Calculations on O2Sb (Fm-3m, no. 225) (keeping the BiO2 lattice) with SCAN yield a DOS at E_F of 0.572 states/eV per atom and an average Fermi velocity of 3.350 10⁵ m/s.

Calculations on AlNPTl (R3m, no. 160) (at 3 GPa) with r²SCAN+D3(BJ) yield a DOS at E_F of 0.276 states/eV per atom.

With r²SCAN+rVV10, we obtain for Cd4S2TeSe (P4mm) (remark: doubtful: it relaxed to a cell whose proportions differ from the given one's by over 8%) a DOS at E_F of 0.087 states/eV per atom.

Calculations on 1T-VTe2 (P-3m1) with vdW-DF-C09 yield a DOS at E_F of 0.731 states/eV per atom, an average Fermi velocity of 2.285 10⁵ m/s, a spin polarization P close to the Fermi level of 40.77 % and a largest single-site spin moment (m_max) of 1.124 Bohr magnetons.

With GGA-PBE, we obtain for WC (P63mc) a DOS at E_F of 0.377 states/eV per atom.

With LDA+SOC, we obtain for SeTe3Ti2 (P3m1, no. 156) (keeping the Mo2SeTe3 lattice) a DOS at E_F of 0.792 states/eV per atom.

With DFT-LDA, we obtain for In2SbBi (P4mm) (at 1.5 GPa) a DOS at E_F of 0.288 states/eV per atom.

Calculations on InS (Pnma, no. 62) with GGA-PBEsol (remark: doubtful) yield a DOS at E_F of 0.173 states/eV per atom.

With DFT-LDA, we obtain for Cs2ZrF4Br2 (P4/mmm) (-1% uniaxial strain along [001]) a DOS at E_F of 0.420 states/eV per atom.

With r²SCAN, we obtain for CoTe (P6_3/mmc, no. 194) a DOS at E_F of 0.699 states/eV per atom and an average Fermi velocity of 3.493 10⁵ m/s.

Calculations on CoSi (Pnma, no. 62) with RPBE yield a DOS at E_F of 0.624 states/eV per atom.

Calculations on CrO6Re (P4/mmm, no. 123) (at 2.5 GPa) with DFT-LDA yield a DOS at E_F of 0.312 states/eV per atom.